Formula, Space group, Case, Method, Remark, Result
GeBi2Sb2Te7, "P3m1, no. 156", "neutral Bi vacancy (V_Bi) (site 1 of 2), simulation box of 48 atoms", r2SCAN+rVV10, doubtful, net spin magnetization integrated over the cell 1.081 Bohr magnetons
Ge2CO2, I-4m2, -, r2SCAN+D3(BJ), -, E_f -0.81 eV per atom